Simulation summary

1. Sr4Ca9Cd4O17 in P4/mmm: HSE06 calculated E$_{g}$^dir 2.64 eV
2. cadmium hydroxide fluoride in No. 62: HSE06+D3 calculated E$_{g}$^dir 3.76 eV, calculated E$_{g}$ (with SOC) 3.76 eV, volumetric mass density 5.20 g/cm³, E$_{hull}$ (compound itself excluded from the hull) 36 meV/atom